DFT results

1. Sc2Ba2Sb2P in I4/mmm, (100) face, 4.9 Å slab: MACE-MPA-0 (machine-learned potential) surface energy 0.53 J/m2
2. MgHg3ZnTe5 in Cm: Hartree-Fock+SOC computed widest gap near the Fermi level 5.726 eV, computed gap between filled and empty levels 5.726 eV
3. Fe2LaKO6 in P4/mmm, cobalt incorporated on the iron sublattice, 1 out of 8: DFT (r2SCAN) density of states within about 0.4 eV of the Fermi level 0.163 states/eV per atom, spin polarisation near the Fermi level 14.45 %, net spin moment of the cell 28.85 μB, largest spin moment on one atom 3.298 μB
4. Zr3Hf2C2N3 in R3m, phosphorus incorporated on the carbon sublattice (next to 3 Hf and 3 Zr), 1 out of 8: DFT-PBEsol density of states within about 0.4 eV of the Fermi level 0.249 states/eV per atom
5. MgPt8 in I4/mmm, (110) surface, 5.9 Å film: DFT-PBEsol density of states within about 0.2 eV of the Fermi level 1.347 states/eV per atom
6. ordered InP0.2As0.8 in Imm2, (100) face, 4.3 Å slab: MS0 (remark: doubtful: it includes the strain energy of another functional's geometry) surface energy 0.46 J/m2
7. RuNb2Te4, (110) slab, ca. 11 Å thick, in the ordered crystal's own setting, outermost Te sites occupied by S: DFT-PBEsol work function 4.71 eV
8. AuRhMg2 in Fm-3m, (110) face, 6.7 Å slab: hybrid DFT (HSE06) computed band gap 0.00 eV
9. Ca2LiNSe in C2/m: DFT (r2SCAN) computed band gap 1.21 eV
10. WTa2Si2 in P4/mbm, (100) face, 13.1 Å slab: HISS work function 4.60 eV
11. NaHF2 in Pnnm, (001) face, 8.6 Å slab: SCAN+rVV10 ionization potential 8.43 eV
12. TlBaSb in P6_3mc, (11-20) face, 9.7 Å slab: hybrid DFT (HSE06) electron affinity 2.46 eV
13. MnTi2CrZr2 in Cmcm: PET-OMat-S (machine-learned potential) volume 16.7 Å³/atom
14. PbS in P6_3/mmc, indium incorporated on the lead sublattice, 1 out of 18: mBJ computed widest gap near the Fermi level 0.845 eV, computed gap between filled and empty levels 0.000 eV [experimental value: undoped PbS (phase not stated): band gap = 0.41 eV (bulk crystal)]
15. Cu2GeS3 in Imm2, (010) face, 16.5 Å slab: PET-OMat-S (machine-learned potential) surface energy 0.28 J/m2
16. YSiO in R-3m, (11-20) face, 7.5 Å slab: DFT (r2SCAN) electron affinity 3.53 eV
17. Ba2La6Te5S3 in Imm2: SevenNet-l3i5 (machine-learned potential) formation energy -1.72 eV/atom
18. ordered InP0.5Sb0.5 in Amm2, (110) face, 6.4 Å slab: DFT (r2SCAN) work function 4.34 eV
19. Ni3B in I-4: hybrid DFT (HSE06) density of states within about 0.4 eV of the Fermi level 0.458 states/eV per atom
20. 1T-PdTe2, gold incorporated on the palladium sublattice, 1 out of 9: DFT (r2SCAN) density of states within about 0.4 eV of the Fermi level 0.469 states/eV per atom
21. CdHgTe2 in P21/c, sheet, 1 layer: rVV10 ionization potential 5.49 eV
22. SnPd5Y in P4/mmm, neutral yttrium on the tin site, 28 atoms per supercell, pure elements as reference: DFT-PBEsol formation energy 0.77 eV
23. Hf2ScRu4In in P2/m: DFT (r2SCAN) density 11.56 g/cm³, mean distance to the nearest neighbour 2.733 Å, lattice constant a 7.814 Å, lattice constant b 4.553 Å, lattice constant c 7.890 Å, β of the conventional cell 109.6 °
24. MoTi4N4 in I4/m, (100) face, 9.9 Å slab: HISS work function 2.77 eV